DFT results

Crystal & Space group & Method & Remark & Result \\
\hline
Pb2Hg2SeTe3 & Cm, monoclinic & PBE & - & mean electron effective mass 0.10 m_e \\
MnIr2NiAl4 & Cmmm, orthorhombic & PW91 & - & net magnetic moment 0.12 μB/atom \\
ordered Hf0.75Zr0.25O2 & Pmm2, orthorhombic & PBE0@PBE & - & calculated band gap 7.11 eV \\
HfZrNb2O8 & C222 & r²SCAN & doubtful & density of states within about 0.4 eV of the Fermi level 0.497 states/eV per atom \\